{"compound": "initially bare Cu(100), after adsorbing 15.8 O per nm²", "system": "reaction 1/2 O2(g) → O(surface), 1.01 nm² cell", "method": "RPBE//r2SCAN+rVV10", "remark": "r2SCAN+rVV10 missed its lab check; a rebuilt layer, which a real surface needn't reach; r2SCAN+rVV10's magnetism here may be an artefact", "mean reaction energy between zero coverage and this coverage [eV]": -0.94, "mean energy change of the reaction on going from 11.8 nm⁻² to this coverage [eV]": -0.61}
{"compound": "4H-SiC(0001), with one H on each top Si atom, after replacing 3.1 H per nm² by F", "system": "reaction H(surface) + HF(g) → F(surface) + H2(g), 0.98 nm² cell", "method": "HSE06//r2SCAN+rVV10", "remark": "r2SCAN+rVV10 missed its lab check on metals; on the hexagonally stacked one of this polytype's two terraces", "mean reaction energy between zero coverage and this coverage [eV]": -1.16, "mean energy change of the reaction on going from 1.0 nm⁻² to this coverage [eV]": -1.15}
{"compound": "rearranged configuration of clean monoclinic HfO2(001) after Br-for-O substitution (0.9 O nm⁻², 2 Br per O)", "system": "reaction O(surface) + Br2(g) → 2 Br(surface) + 1/2 O2(g), 1.05 nm² cell", "method": "r2SCAN+rVV10", "remark": "not checked against measurements", "mean reaction energy between zero coverage and this coverage [eV]": -1.67}
{"compound": "Si(100)-(2×1), with one OH and one H on each dimer, and every OH on the same side of the row, after replacing 3.4 OH per nm² by F", "system": "reaction OH(surface) + 1/2 F2(g) → F(surface) + 1/2 O2(g) + 1/2 H2(g), 1.18 nm² cell", "method": "r2SCAN+rVV10", "remark": "this method missed its lab check on metals", "mean reaction energy between zero coverage and this coverage [eV]": -0.69}
{"compound": "hydroxylated anatase TiO2(001), with 4.7 terminal OH per nm², after replacing 3.1 OH per nm² by Cl", "system": "reaction OH(surface) + 1/2 Cl2(g) → Cl(surface) + 1/2 O2(g) + 1/2 H2(g), 1.28 nm² cell", "method": "RPBE//r2SCAN+rVV10", "remark": "not checked against measurements", "mean reaction energy between zero coverage and this coverage [eV]": 1.45}
{"compound": "β-Si3N4(0001) with 6.0 NH2 and 6.0 NH per nm², after replacing 2.0 NH2 per nm² by F", "system": "reaction NH2(surface) + 1/2 F2(g) → F(surface) + 1/2 N2(g) + H2(g), 1.50 nm² cell", "method": "HSE06//r2SCAN+rVV10", "remark": "not checked against measurements", "mean reaction energy between zero coverage and this coverage [eV]": -2.90}
{"compound": "HF-modified hydroxylated α-cristobalite SiO2(101), starting from 4.9 single silanols per nm² and adsorbing 4.9 HF per nm²", "system": "reaction HF(g) → HF(surface, split or whole), 1.63 nm² cell", "method": "r2SCAN+rVV10", "remark": "not checked against measurements", "mean reaction energy between zero coverage and this coverage [eV]": -0.88, "mean energy change of the reaction on going from 3.7 nm⁻² to this coverage [eV]": -0.70}
{"compound": "aluminum (110) surface, bare before adsorption, with 2.2 × 10¹⁴ H atoms/cm² adsorbed", "system": "reaction H(g) → H(surface), 0.90 nm² cell", "method": "RPBE//r2SCAN+rVV10", "remark": "r2SCAN+rVV10 missed its lab check", "mean reaction energy between zero coverage and this coverage [eV]": -2.14}
{"compound": "Si0.5Ge0.5(100)-(2×1), one Cl per dimer atom, with 4.9 Cl per nm² then replaced by F", "system": "reaction Cl(surface) + 1/2 F2(g) → F(surface) + 1/2 Cl2(g), 1.23 nm² cell", "method": "RPBE//r2SCAN+rVV10", "remark": "r2SCAN+rVV10 missed its lab check on metals; a rebuilt layer, which a real surface needn't reach; one random arrangement of the alloy", "mean reaction energy between zero coverage and this coverage [eV]": -2.02}
{"compound": "initially bare RuAl(110), after adsorbing 4.0 F per nm²", "system": "reaction HF(g) → F(surface) + 1/2 H2(g), 1.00 nm² cell", "method": "RPBE//r2SCAN+rVV10", "remark": "r2SCAN+rVV10 missed its lab check; a rebuilt layer, which a real surface needn't reach; r2SCAN+rVV10's magnetism here may be an artefact", "mean reaction energy between zero coverage and this coverage [eV]": -0.73}
{"compound": "initially bare amorphous InGaZnO4, after replacing 7.7 O per nm² by 2 Cl each", "system": "reaction O(surface) + 2 HCl(g) → 2 Cl(surface) + H2O(g), 1.16 nm² cell", "method": "r2SCAN+rVV10", "remark": "not checked against measurements; a rebuilt layer, which a real surface needn't reach; one patch of a glass that a learned potential made", "mean reaction energy between zero coverage and this coverage [eV]": -1.84, "mean energy change of the reaction on going from 6.0 nm⁻² to this coverage [eV]": -1.14}
{"compound": "hydroxylated (0001) surface of wurtzite ZnO with 5.6 nm⁻² bridging OH, after F-for-OH exchange of 3.7 nm⁻²", "system": "reaction OH(surface) + 1/2 F2(g) → F(surface) + 1/2 O2(g) + 1/2 H2(g), 1.08 nm² cell", "method": "r2SCAN+rVV10", "remark": "not checked against measurements; the polar slab has an unscreened field", "mean reaction energy between zero coverage and this coverage [eV]": -0.76}
{"compound": "molybdenum (110) surface, bare before adsorption, with 3.6 × 10¹⁴ H atoms/cm² adsorbed", "system": "reaction 1/2 H2(g) → H(surface), 0.84 nm² cell", "method": "rev-vdW-DF2//r2SCAN+rVV10", "remark": "r2SCAN+rVV10 missed its lab check", "mean reaction energy between zero coverage and this coverage [eV]": -0.71, "mean energy change of the reaction on going from 1.2 nm⁻² to this coverage [eV]": -0.72}
{"compound": "MgO(111) pre-hydroxylated to 13.1 bridging OH per nm², with 8.7 HF per nm² subsequently adsorbed", "system": "reaction HF(g) → HF(surface, split or whole), 0.92 nm² cell", "method": "HSE06//r2SCAN+rVV10", "remark": "not checked against measurements; a rebuilt layer, which a real surface needn't reach", "mean reaction energy between zero coverage and this coverage [eV]": -1.37, "mean energy change of the reaction on going from 6.6 nm⁻² to this coverage [eV]": -1.38}
{"compound": "ruthenium (0001) surface, bare before adsorption, with 1.3 × 10¹⁴ Br atoms/cm² adsorbed", "system": "reaction HBr(g) → Br(surface) + 1/2 H2(g), 0.76 nm² cell", "method": "r2SCAN+rVV10", "remark": "this method missed its lab check", "mean reaction energy between zero coverage and this coverage [eV]": -2.23}
{"compound": "single layer of MoS2 in which 11.5 S per nm² have been exchanged for O", "system": "reaction S(surface) + 1/2 O2(g) → O(surface) + 1/2 S2(g), 1.40 nm² cell", "method": "rev-vdW-DF2//r2SCAN+rVV10", "remark": "not checked against measurements", "mean reaction energy between zero coverage and this coverage [eV]": -0.29}